Calculated properties

Within PBEsol at r2SCAN's lattice, substitutional P on the Al site in α-aluminum(III) oxide in R-3c (charge -1, C3 symmetry, atom: the defect's P, with 3 O as neighbours) is found to have an Einstein frequency along the stiffest axis (all other atoms fixed) of 332 cm⁻¹. Within HSE06 at r2SCAN's lattice, N on a lattice site in cubic diamond (carbon) (charge -1, C3v symmetry, atom: the defect's N, with 3 C as neighbours) is found to have an Einstein frequency along the stiffest axis (all other atoms fixed) of 1047 cm⁻¹. Substitutional Ti on the Zr site complexed with substitutional N on the O site in monoclinic zirconium(IV) oxide (charge +4, at a 3-fold site of O, C1 symmetry, atom: the defect's N, with 2 O and 2 Zr as neighbours) was studied in r2SCAN meta-GGA, where its Einstein frequency along the stiffest axis (all other atoms fixed) equals 931 cm⁻¹, its middle principal Einstein frequency of the atom with the rest of the lattice held fixed equals 739 cm⁻¹ and its lowest vibrational wavenumber from the single-atom partial Hessian (all other atoms frozen) equals 312 cm⁻¹.